Calculated properties

SmAu2Si2 [I4/mmm] by r2SCAN (remark: 4f moments left out) → net magnetization 0.00 μB per atom
Zn4Ti3Ge3O16 [P1] by r2SCAN → net magnetization 0.00 μB per atom
Ti7N8 [Cmmm] by r2SCAN → net magnetization 0.00 μB per atom
CsLa3Ni8Ge6As2 [P4/mmm] by r2SCAN → net magnetization 0.00 μB per atom
LiFeSnO4 [Pnma] by r2SCAN+U → net magnetization 0.00 μB per atom
Cr9Si2O15(CH3)2(BO3) [P3] by r2SCAN+U+rVV10 → net magnetization 0.00 μB per atom
Pt5Al6O12 [P-62m] by r2SCAN → net magnetization 0.00 μB per atom
MnGeO4 [Cmmm] by r2SCAN+rVV10 → net magnetization 0.00 μB per atom
Cs2C2O4 [Pbam] by r2SCAN → net magnetization 0.00 μB per atom
CuZnPS4 [I-4] by r2SCAN → net magnetization 0.00 μB per atom
Ta2W2C3N [Cmm2] by r2SCAN → net magnetization 0.00 μB per atom
CaSn(BO3)2 [R-3] by r2SCAN+rVV10 → net magnetization 0.00 μB per atom
CsSr5N10 [Cmme] by r2SCAN+rVV10 → net magnetization 0.00 μB per atom
Mg6Sc2O9 [P-31m] by r2SCAN → net magnetization 0.00 μB per atom
ZrTa2SnC2 [R-3m] by r2SCAN → net magnetization 0.00 μB per atom
Cr3Fe [P4/mmm] by r2SCAN (remark: the magnetic order is undecided) → net magnetization 0.50 μB per atom
Sc3GeN3 [P4/mmm] by r2SCAN → net magnetization 0.00 μB per atom
MnSn2O5 [Cc] by HSE06 → net magnetization 0.00 μB per atom
BiGe24Si11O71F [P1] by r2SCAN → net magnetization 0.00 μB per atom
TiTa2B6 [P6/mmm] by r2SCAN → net magnetization 0.00 μB per atom
Ba4O3 [R-3m] by rev-vdW-DF2 → net magnetization 0.00 μB per atom
Zn2SCl2 [I-4m2] by r2SCAN → net magnetization 0.00 μB per atom
CsTlCaSi4O10 [P-1] by r2SCAN+rVV10 → net magnetization 0.00 μB per atom
CaFe4(AsO4)2(SO4)4 [P1] by r2SCAN+rVV10 → net magnetization 0.00 μB per atom
Ta3SiN [Cmcm] by r2SCAN → net magnetization 0.00 μB per atom
Lu3Ti13C8 [R-3m] by r2SCAN → net magnetization 0.00 μB per atom
SrGeN2 [P212121] by PBEsol → net magnetization 0.00 μB per atom
LiBaSr2Mg2CuP4 [P3] by HSE06 → net magnetization 0.00 μB per atom
Ba4(CN2)2N [C2/m] by r2SCAN+rVV10 → net magnetization 0.00 μB per atom
NbAu2 [I4/mmm] by r2SCAN → net magnetization 0.00 μB per atom
Tl4In3AlS8 [P4/nbm] by r2SCAN+rVV10 → net magnetization 0.00 μB per atom
WO2 [P42/mnm] by r2SCAN+U → net magnetization 0.67 μB per atom